DFT results

According to r2SCAN+U, indium manganite in P6_3cm has a degree of cancellation of the positive thermal expansivity contribution by negative-γ phonon modes at room temperature (Hubbard-corrected r2SCAN) of 0.00 %, a r2SCAN+U full-QHA orientation-averaged linear expansion coefficient αL(300 K) of 7.7 ×10⁻⁶ K⁻¹ and a relaxation strength for thermoelastic damping at room temperature from r²SCAN+U of 9.78 parts per thousand. According to r2SCAN+U, spinel manganese ferrite in Fd-3m has a degree of cancellation of the positive thermal expansivity contribution by negative-γ phonon modes at room temperature (Hubbard-corrected r2SCAN) of 6 %, a r2SCAN+U full-QHA orientation-averaged linear expansion coefficient αL(300 K) of 6.5 ×10⁻⁶ K⁻¹, a maximum directional thermal expansion coefficient at room temperature (r2SCAN+U) of 6.4 ×10⁻⁶ K⁻¹, a r2SCAN+U minimum linear CTE over all directions at room temperature of 6.4 ×10⁻⁶ K⁻¹ and a thermal expansion coefficient along the axis of lowest expansion at room temperature (r2SCAN+U) of 6.4 ×10⁻⁶ K⁻¹. When MnFe2O4 (Fd-3m) is measured, the linear thermal expansion coefficient is 12.5 10⁻⁶/K (spinel, listed for 800 °C). At the r2SCAN+U level, 1T-Li2NiO2 shows a degree of cancellation of the positive thermal expansivity contribution by negative-γ phonon modes at room temperature (Hubbard-corrected r2SCAN) of 0.00 % and a r2SCAN+U full-QHA orientation-averaged linear expansion coefficient αL(300 K) of 15.9 ×10⁻⁶ K⁻¹. At the r2SCAN+U level, NiGeF6 in R-3 shows a degree of cancellation of the positive thermal expansivity contribution by negative-γ phonon modes at room temperature (Hubbard-corrected r2SCAN) of 0.00 %, a r2SCAN+U full-QHA orientation-averaged linear expansion coefficient αL(300 K) of 23.2 ×10⁻⁶ K⁻¹, a maximum directional thermal expansion coefficient at room temperature (r2SCAN+U) of 28.6 ×10⁻⁶ K⁻¹, a r2SCAN+U minimum linear CTE over all directions at room temperature of 4.1 ×10⁻⁶ K⁻¹ and a thermal expansion coefficient along the axis of lowest expansion at room temperature (r2SCAN+U) of 4.1 ×10⁻⁶ K⁻¹.